First-principles data

Crystal, Case, Functional, Remark, Result
orthorhombic (Pca2_1) Hf₀.₅Zr₀.₅O₂(001) ferroelectric capacitor with Mo(110) electrodes at zero bias, "8 cation planes thick, ordered alloy, bcc Mo strained to fit the film, abrupt single-domain model, polarization counted from cubic fluorite, with Pt in place of the metal of the electrode's first plane at its top interface, polarized toward the top interface", TASK on r2SCAN+rVV10 geometries, the same calculation in HSE06 missed its lab check; an electrode reconstructed, E_C − E_F at the interface that the polarisation points away from 2.19 eV; electron injection barrier at the electrode to which the polarization points 3.67 eV; p-type SBH (polarization away from the interface) 3.20 eV; hole barrier Φ_h at the interface with positive bound polarization charge 1.72 eV
"MFM capacitor at 0 V (ferroelectric: Pca21 Hf₀.₅Zr₀.₅O₂ (111), both electrodes: Rh (111))", "6 cation planes thick, ordered alloy, fcc Rh strained to fit the film, abrupt single-domain model, polarization counted from cubic fluorite, with 1/2 O removed and 1/2 F added for each outermost cation at its top interface, polarized toward the top interface", r2SCAN+rVV10, the same calculation in HSE06 missed its lab check, E_C − E_F at the interface that the polarisation points away from 2.02 eV; electron injection barrier at the electrode to which the polarization points 1.99 eV; p-type SBH (polarization away from the interface) 2.54 eV; hole barrier Φ_h at the interface with positive bound polarization charge 2.57 eV
shorted capacitor of wurtzite AlN (0001) on Pt(111) and under Ti-ended TiN(111), "8 cation planes thick, fcc Pt and rock-salt TiN strained to fit the film, abrupt single-domain model, polarized toward the top interface", PBEsol with a finer k-mesh on r2SCAN+rVV10 geometries, the same calculation in HSE06 missed its lab check; an electrode reconstructed, E_C − E_F at the interface that the polarisation points away from 2.96 eV; electron injection barrier at the electrode to which the polarization points 2.18 eV; p-type SBH (polarization away from the interface) 1.24 eV; hole barrier Φ_h at the interface with positive bound polarization charge 2.02 eV
"MFM capacitor at 0 V (ferroelectric: Pca21 HfO₂ (111), both electrodes: V (111))", "6 cation planes thick, bcc V strained to fit the film, abrupt single-domain model, polarization counted from cubic fluorite", PBEsol on r2SCAN+rVV10 geometries, the same calculation in HSE06 missed its lab check; an electrode reconstructed, E_C − E_F at the interface that the polarisation points away from 1.12 eV; electron injection barrier at the electrode to which the polarization points 1.27 eV; p-type SBH (polarization away from the interface) 3.24 eV; hole barrier Φ_h at the interface with positive bound polarization charge 3.09 eV
a shorted capacitor of polar (Pca21) Hf0.5Zr0.5O2 (001) between ZrN(001) electrodes, "8 cation planes thick, ordered alloy, rock-salt ZrN strained to fit the film, abrupt single-domain model, polarization counted from cubic fluorite", PBEsol on r2SCAN+rVV10 geometries, the same calculation in HSE06 missed its lab check, E_C − E_F at the interface that the polarisation points away from 1.06 eV; electron injection barrier at the electrode to which the polarization points 1.01 eV; p-type SBH (polarization away from the interface) 2.99 eV; hole barrier Φ_h at the interface with positive bound polarization charge 3.03 eV
"MFM capacitor at V = 0 (film: Pca21 Hf₀.₅Zr₀.₅O₂ (001), both electrodes: TaN (111) with Ta termination)", "8 cation planes thick, ordered alloy, rock-salt TaN strained to fit the film, abrupt single-domain model, polarization counted from cubic fluorite, with 1/2 O removed for each outermost cation at its top interface, polarized away from the top interface", r2SCAN+rVV10, the same calculation in HSE06 missed its lab check; an electrode reconstructed, E_C − E_F at the interface that the polarisation points away from 1.28 eV; electron injection barrier at the electrode to which the polarization points 1.84 eV; p-type SBH (polarization away from the interface) 3.34 eV; hole barrier Φ_h at the interface with positive bound polarization charge 2.78 eV
"w-Ga₀.₆₇Sc₀.₃₃N(0001) capacitor (Ta(110) electrodes, shorted, V = 0)", "8 cation planes thick, ordered alloy with zigzag chains of the rarer cation, bcc Ta strained to fit the film, single domain", PBEsol with a finer k-mesh on r2SCAN+rVV10 geometries, "the same calculation in HSE06 missed its lab check; the electrode is strained by up to 6.4%; an interface reacted; rough, as the potential in the film isn't linear", E_C − E_F at the interface that the polarisation points away from 1.03 eV; electron injection barrier at the electrode to which the polarization points 0.92 eV; p-type SBH (polarization away from the interface) 1.96 eV; hole barrier Φ_h at the interface with positive bound polarization charge 2.07 eV
a shorted capacitor of wurtzite Al0.67Sc0.33N (0001) on Pt(111) and under Au(111), "8 cation planes thick, ordered alloy with zigzag chains of the rarer cation, fcc Pt and fcc Au strained to fit the film, abrupt single-domain model, polarized away from the top interface", r2SCAN+rVV10, the same calculation in HSE06 missed its lab check, E_C − E_F at the interface that the polarisation points away from 2.31 eV; electron injection barrier at the electrode to which the polarization points 2.11 eV; p-type SBH (polarization away from the interface) 0.94 eV; hole barrier Φ_h at the interface with positive bound polarization charge 1.13 eV
"MFM capacitor at V = 0 (film: Pca21 ZrO₂ (001), both electrodes: VN (111) with N termination)", "8 cation planes thick, rock-salt VN strained to fit the film, abrupt single-domain model, polarization counted from cubic fluorite", RPBE on r2SCAN+rVV10 geometries, the same calculation in HSE06 missed its lab check; the electrode is strained by up to 5.0%; an electrode reconstructed, electron injection barrier at the electrode to which the polarization points 2.54 eV; hole barrier Φ_h at the interface with positive bound polarization charge 1.45 eV
"MFM capacitor at V = 0 (film: Pca21 Hf₀.₅Zr₀.₅O₂ (001), both electrodes: TiN (111) with Ti termination)", "8 cation planes thick, ordered alloy, rock-salt TiN strained to fit the film, abrupt single-domain model, polarization counted from cubic fluorite, with 1/2 F added for each outermost cation at its top interface, polarized away from the top interface", r2SCAN+rVV10, the same calculation in HSE06 missed its lab check, E_C − E_F at the interface that the polarisation points away from 0.65 eV; electron injection barrier at the electrode to which the polarization points 0.39 eV
RuAl(110)/FE-Hf₀.₅Zr₀.₅O₂(001) (Pca2_1)/RuAl(110) junction at zero bias (short circuit), "8 cation planes thick, ordered alloy, CsCl-type RuAl strained to fit the film, abrupt single-domain model, polarization counted from cubic fluorite, with 1/2 H added for each outermost cation at its top interface, polarized toward the top interface", r2SCAN+rVV10, the same calculation in HSE06 missed its lab check, E_C − E_F at the interface that the polarisation points away from 1.64 eV; electron injection barrier at the electrode to which the polarization points 1.90 eV; p-type SBH (polarization away from the interface) 2.97 eV; hole barrier Φ_h at the interface with positive bound polarization charge 2.71 eV
"MFM capacitor at 0 V (ferroelectric: tetragonal P4mm PbZr₀.₅Ti₀.₅O₃ (001), both electrodes: Rh (001))", "16 cation planes thick, ending in (Zr,Ti)O2 below and PbO above, ordered alloy, fcc Rh strained to fit the film, single domain, polarized away from the top interface", r2SCAN+rVV10, the same calculation in HSE06 missed its lab check; the electrode is strained by up to 6.0%; an interface reacted, E_C − E_F at the interface that the polarisation points away from 1.18 eV; electron injection barrier at the electrode to which the polarization points 0.78 eV; p-type SBH (polarization away from the interface) 1.62 eV; hole barrier Φ_h at the interface with positive bound polarization charge 2.03 eV
orthorhombic (Pca2_1) HfO₂(111) ferroelectric capacitor with Ru(0001) electrodes at zero bias, "6 cation planes thick, hcp Ru strained to fit the film, abrupt single-domain model, polarization counted from cubic fluorite, with 1/2 O added and 1/2 H added for each outermost cation at its top interface, polarized toward the top interface", TASK on r2SCAN+rVV10 geometries, the same calculation in HSE06 missed its lab check, E_C − E_F at the interface that the polarisation points away from 2.66 eV; electron injection barrier at the electrode to which the polarization points 2.95 eV; p-type SBH (polarization away from the interface) 3.18 eV; hole barrier Φ_h at the interface with positive bound polarization charge 2.89 eV
a shorted capacitor of wurtzite Al0.67Sc0.33N (0001) between Pt(111) electrodes, "8 cation planes thick, ordered alloy with zigzag chains of the rarer cation, fcc Pt strained to fit the film, abrupt single-domain model, with Al in place of the metal of the electrode's first plane at its top interface, polarized toward the top interface", TASK on r2SCAN+rVV10 geometries, the same calculation in HSE06 missed its lab check; an electrode reconstructed, E_C − E_F at the interface that the polarisation points away from 2.25 eV; electron injection barrier at the electrode to which the polarization points 1.77 eV; p-type SBH (polarization away from the interface) 1.60 eV; hole barrier Φ_h at the interface with positive bound polarization charge 2.07 eV
RhAl(110)/FE-ZrO₂(001) (Pca2_1)/RhAl(110) junction at zero bias (short circuit), "8 cation planes thick, CsCl-type RhAl strained to fit the film, abrupt single-domain model, polarization counted from cubic fluorite", PBEsol on r2SCAN+rVV10 geometries, the same calculation in HSE06 missed its lab check, electron injection barrier at the electrode to which the polarization points 1.78 eV
"MFM capacitor at 0 V (ferroelectric: tetragonal P4mm PbZr₀.₅Ti₀.₅O₃ (001), both electrodes: Pd (001))", "17 cation planes thick, ending in PbO, ordered alloy, fcc Pd strained to fit the film, single domain", PBEsol on r2SCAN+rVV10 geometries, the same calculation in HSE06 missed its lab check; an interface reacted, E_C − E_F at the interface that the polarisation points away from 1.56 eV; electron injection barrier at the electrode to which the polarization points 1.78 eV; p-type SBH (polarization away from the interface) 0.83 eV; hole barrier Φ_h at the interface with positive bound polarization charge 0.61 eV
"MFM capacitor at 0 V (ferroelectric: tetragonal P4mm KNbO₃ (001), both electrodes: Ir (001))", "16 cation planes thick, ending in NbO2 below and KO above, fcc Ir strained to fit the film, abrupt single-domain model, polarized toward the top interface", PBEsol on r2SCAN+rVV10 geometries, "the same calculation in HSE06 missed its lab check; sensitive to the k-mesh; a band edge is near the Fermi level in r2SCAN+rVV10, so carriers may spill into the film", E_C − E_F at the interface that the polarisation points away from 0.12 eV; electron injection barrier at the electrode to which the polarization points -0.12 eV; p-type SBH (polarization away from the interface) 1.43 eV; hole barrier Φ_h at the interface with positive bound polarization charge 1.67 eV
a shorted capacitor of polar (Pca21) Hf0.5Zr0.5O2 (001) between W(110) electrodes, "8 cation planes thick, ordered alloy, bcc W strained to fit the film, abrupt single-domain model, polarization counted from cubic fluorite, with Ru in place of the metal of the electrode's first plane at its top interface, polarized away from the top interface", r2SCAN+rVV10, the same calculation in HSE06 missed its lab check, E_C − E_F at the interface that the polarisation points away from 1.96 eV; electron injection barrier at the electrode to which the polarization points 2.04 eV; p-type SBH (polarization away from the interface) 2.65 eV; hole barrier Φ_h at the interface with positive bound polarization charge 2.56 eV
"MFM capacitor at V = 0 (film: Pca21 HfO₂ (001), both electrodes: HfN (111) with N termination)", "8 cation planes thick, rock-salt HfN strained to fit the film, abrupt single-domain model, polarization counted from cubic fluorite", r2SCAN+rVV10, the same calculation in HSE06 missed its lab check; the electrode is strained by up to 5.8%; an electrode reconstructed, E_C − E_F at the interface that the polarisation points away from 2.31 eV; electron injection barrier at the electrode to which the polarization points 2.60 eV; p-type SBH (polarization away from the interface) 2.72 eV; hole barrier Φ_h at the interface with positive bound polarization charge 2.44 eV
"w-Al₀.₈₆Sc₀.₁₄N(0001) capacitor (Ir(111) electrodes, shorted, V = 0)", "8 cation planes thick, ordered alloy with zigzag chains of the rarer cation, fcc Ir strained to fit the film, abrupt single-domain model", TASK on r2SCAN+rVV10 geometries, the same calculation in HSE06 missed its lab check, E_C − E_F at the interface that the polarisation points away from 2.68 eV; electron injection barrier at the electrode to which the polarization points 2.98 eV; p-type SBH (polarization away from the interface) 1.88 eV; hole barrier Φ_h at the interface with positive bound polarization charge 1.58 eV
"MFM capacitor at 0 V (ferroelectric: Pca21 Hf₀.₅Zr₀.₅O₂ (111), both electrodes: Ir (111))", "6 cation planes thick, ordered alloy, fcc Ir strained to fit the film, abrupt single-domain model, polarization counted from cubic fluorite, with 1/2 O removed and 1/2 N added for each outermost cation at its top interface, polarized toward the top interface", RPBE on r2SCAN+rVV10 geometries, the same calculation in HSE06 missed its lab check, E_C − E_F at the interface that the polarisation points away from 1.86 eV; electron injection barrier at the electrode to which the polarization points 1.55 eV; p-type SBH (polarization away from the interface) 2.26 eV; hole barrier Φ_h at the interface with positive bound polarization charge 2.57 eV
a shorted capacitor of monoclinic (P21/c) ZrO2 (001) between Ta-ended TaN(111) electrodes, "8 cation planes thick, clamped to the polar phase's lattice, twofold axis a along the polar phase's long axis, rock-salt TaN strained to fit the film, abrupt single-domain model", PBEsol on r2SCAN+rVV10 geometries, the same calculation in HSE06 missed its lab check; a band edge may be pinned at the Fermi level, "Schottky barrier for electrons, averaged over the two electrodes 0.21 eV; average p-type Schottky barrier height of the two interfaces 3.44 eV"
"MFM capacitor at V = 0 (film: Pca21 HfO₂ (001), both electrodes: TiC (111) with Ti termination)", "8 cation planes thick, rock-salt TiC strained to fit the film, abrupt single-domain model, polarization counted from cubic fluorite", r2SCAN+rVV10, the same calculation in HSE06 missed its lab check; the film became distorted at an interface, E_C − E_F at the interface that the polarisation points away from 1.07 eV; electron injection barrier at the electrode to which the polarization points 0.55 eV; p-type SBH (polarization away from the interface) 3.85 eV; hole barrier Φ_h at the interface with positive bound polarization charge 4.38 eV
"w-Al₀.₆₇Sc₀.₃₃N(0001) capacitor (Mo(110) electrodes, shorted, V = 0)", "8 cation planes thick, ordered alloy with zigzag chains of the rarer cation, bcc Mo strained to fit the film, abrupt single-domain model, with 1/3 N added for each outermost cation at its top interface, polarized away from the top interface", PBEsol on r2SCAN+rVV10 geometries, the same calculation in HSE06 missed its lab check; an electrode reconstructed, E_C − E_F at the interface that the polarisation points away from 0.93 eV; electron injection barrier at the electrode to which the polarization points 1.16 eV; p-type SBH (polarization away from the interface) 1.91 eV; hole barrier Φ_h at the interface with positive bound polarization charge 1.68 eV